Calculated properties

[DFT (r2SCAN)] monoclinic NaOH (remark: doubtful): directional harmonic mean hole mass ⟨1/mh*⟩⁻¹ = 1.496 m_e
[DFT-LDA] Al2 Ga1 N4 Y1 (C2/m, #12), -0.5% strain applied along the [100] axis: directional harmonic mean hole mass ⟨1/mh*⟩⁻¹ = 0.460 m_e, E(ε) − E(0) = 0.332 meV atom⁻¹, uniaxial stress (tension positive) = -2.139 GPa
[GLLB-SC] In4TeSeS2, sheet: directional harmonic mean hole mass ⟨1/mh*⟩⁻¹ = 0.296 m_e
[DFT (r2SCAN)] BaSrHfPbO6 (F-43m) (remark: doubtful): directional harmonic mean hole mass ⟨1/mh*⟩⁻¹ = 1.269 m_e